Computed values

SevenNet-l3i5 (machine-learned potential) predicts that Ta₂NbN₃ (No. 155) (+1.6% biaxial strain in the (10-10) plane, other dimensions held) has an energy relative to the unstrained cell of 14.48 meV/atom and a mean in-plane stress, positive in tension of 12.84 GPa.

PET-OMat-S (machine-learned potential) predicts that WC-type niobium mononitride (-3.6% biaxial strain in the (10-10) plane, other dimensions held) has an energy relative to the unstrained cell of 80.28 meV/atom and a mean in-plane stress, positive in tension of -35.13 GPa.

DFT (PBEsol) gives ZnV2O6 (C2) (+1.5% biaxial strain in the (001) plane) an energy relative to the unstrained cell of 1.529 meV/atom and a mean in-plane stress, positive in tension of 1.238 GPa.

DFT (PBE) predicts that ordered Ge₀.₈Si₀.₂ (No. 74) (-3% biaxial strain in the (010) plane) has an energy relative to the unstrained cell of 21.16 meV/atom and a mean in-plane stress, positive in tension of -4.979 GPa.

PET-MAD-S 1.6 (machine-learned potential) predicts that CsKAgBiBr₆ (No. 216) (+1.5% biaxial strain in the (110) plane) has an energy relative to the unstrained cell of 0.329 meV/atom and a mean in-plane stress, positive in tension of 0.323 GPa.

r2SCAN meta-GGA gives PbCdSeTe (No. 160) (-1.5% uniaxial strain along [11-20]) an energy relative to the unstrained cell of 1.194 meV/atom and a uniaxial stress, positive in tension of -0.849 GPa.

DFT (PBEsol) gives novgorodovaite (CaCH₂O₃Cl) (-1% biaxial strain in the (001) plane) an energy relative to the unstrained cell of 1.302 meV/atom and a mean in-plane stress, positive in tension of -1.533 GPa.

Vashishta (force field) gives silicon dioxide (No. 119) (-1.5% biaxial strain in the (100) plane) an energy relative to the unstrained cell of 1.488 meV/atom and a mean in-plane stress, positive in tension of -0.786 GPa.

DFT (PBE) gives γ-Ge3N4 (Fd-3m) (+2% uniaxial strain along [110]) an energy relative to the unstrained cell of 4.657 meV/atom and a uniaxial stress, positive in tension of 7.620 GPa.

MACE-MPA-0 (machine-learned potential) gives ordered Sn₀.₅Si₀.₅O₂ (No. 5) (-1.5% uniaxial strain along [010]) an energy relative to the unstrained cell of 0.511 meV/atom and a uniaxial stress, positive in tension of -0.569 GPa.

DFT (PBE) predicts that Mo₂CoNiP₂ (No. 189) (+4.5% shear strain between [0001] and [1-100]) has an energy relative to the unstrained cell of 9.625 meV/atom and a shear stress of 5.536 GPa.

PET-OMat-S (machine-learned potential) gives GeSi₂ (No. 8) (-0.8% uniaxial strain along [010]) an energy relative to the unstrained cell of 0.557 meV/atom and a uniaxial stress, positive in tension of -0.964 GPa.

MACE-MPA-0 (machine-learned potential) gives CrZn₃As₂Cl₂ (No. 35) (+4.5% shear strain between [010] and [001]) an energy relative to the unstrained cell of 3.436 meV/atom and a shear stress of 1.151 GPa.

MACE-MPA-0 (machine-learned potential) predicts that PdAuAgIn (No. 216) (+1.5% biaxial strain in the (111) plane, other dimensions held) has an energy relative to the unstrained cell of 5.674 meV/atom and a mean in-plane stress, positive in tension of 3.185 GPa.

DFT-LDA gives Hf3Mo3C2N4 (P3m1) (+1.5% biaxial strain in the (11-20) plane, other dimensions held) (remark: doubtful) an energy relative to the unstrained cell of 11.72 meV/atom.

DFT (PBE) gives BaCaCd₄Sb₄ (No. 10) (+4.5% uniaxial strain along [010]) an energy relative to the unstrained cell of 10.25 meV/atom and a uniaxial stress, positive in tension of 2.299 GPa.

DFT (PBEsol) predicts that InGa₂Al₃N₆ (No. 156) (-1% uniaxial strain along [0001]) has an energy relative to the unstrained cell of 1.174 meV/atom and a uniaxial stress, positive in tension of -3.107 GPa.

DFT (PBEsol) gives RuCo5 (Amm2) (+1.5% biaxial strain in the (100) plane) (remark: doubtful) an energy relative to the unstrained cell of 7.244 meV/atom.

SevenNet-l3i5 (machine-learned potential) gives rubidium graphite (No. 191) (+1% uniaxial strain along [0001]) an energy relative to the unstrained cell of 0.131 meV/atom and a uniaxial stress, positive in tension of 0.298 GPa.

DFT (PBEsol) predicts that Zn₄S₃O (No. 156) (-1% biaxial strain in the (0001) plane) has an energy relative to the unstrained cell of 2.135 meV/atom and a mean in-plane stress, positive in tension of -1.581 GPa.

PET-OMat-S (machine-learned potential) gives Ga₃PAsSb (No. 156) (-1.5% biaxial strain in the (0001) plane) an energy relative to the unstrained cell of 4.554 meV/atom and a mean in-plane stress, positive in tension of -2.011 GPa.

MACE-MPA-0 (machine-learned potential) predicts that BaPbZr2O6 (I4mm) (+1% uniaxial strain along [100]) has an energy relative to the unstrained cell of 0.860 meV/atom and a uniaxial stress, positive in tension of 1.801 GPa.

DFT (PBEsol) predicts that La₃ScO₆ (No. 146) (-0.8% biaxial strain in the (0001) plane) has an energy relative to the unstrained cell of 1.770 meV/atom and a mean in-plane stress, positive in tension of -1.897 GPa.

GFN1-xTB (tight binding) predicts that a sheet of W2MoS3Se3 (+3.6% uniaxial strain in its plane, at right angles to a shortest lattice vector) has an energy relative to the unstrained cell of 11.14 meV/atom and a uniaxial stress, positive in tension of 3.107 N/m.

CHGNet 0.3.0 (machine-learned potential) gives CaCu5-type LaCo₅ (+2% biaxial strain in the (0001) plane, other dimensions held) an energy relative to the unstrained cell of 8.886 meV/atom and a mean in-plane stress, positive in tension of 4.663 GPa.

DFT (PBEsol) gives ordered Cd₀.₅Zn₀.₅O (No. 156) (-1% biaxial strain in the (0001) plane) an energy relative to the unstrained cell of 1.369 meV/atom and a mean in-plane stress, positive in tension of -1.430 GPa.

PET-MAD-S 1.6+D3(BJ) (machine-learned potential) gives α-platinum(IV) oxide (No. 164) (+3.6% biaxial strain in the (0001) plane, other dimensions held) an energy relative to the unstrained cell of 43.14 meV/atom and a mean in-plane stress, positive in tension of 15.84 GPa.

DFT-LDA predicts that CuHFCl (No. 160) (+1% biaxial strain in the (0001) plane) has an energy relative to the unstrained cell of 0.963 meV/atom and a mean in-plane stress, positive in tension of 0.995 GPa.

MACE-MPA-0 (machine-learned potential) predicts that Sr₂HfTiO₆ (No. 25) (+3% biaxial strain in the (001) plane, other dimensions held) has an energy relative to the unstrained cell of 26.61 meV/atom and a mean in-plane stress, positive in tension of 9.809 GPa.

PBE+D3(BJ) predicts that nevskite (bismuth monoselenide) (-3% biaxial strain in the (0001) plane) (remark: doubtful) has an energy relative to the unstrained cell of 12.62 meV/atom.

DFT (PBEsol) gives LaIr₃ (No. 166) (+1.6% biaxial strain in the (0001) plane, other dimensions held) an energy relative to the unstrained cell of 13.05 meV/atom and a mean in-plane stress, positive in tension of 6.921 GPa.

DFT (PBEsol) predicts that a sheet of CuSnO2 (+1.5% biaxial strain in its plane) has an energy relative to the unstrained cell of 5.041 meV/atom and a mean in-plane stress, positive in tension of 1.563 N/m.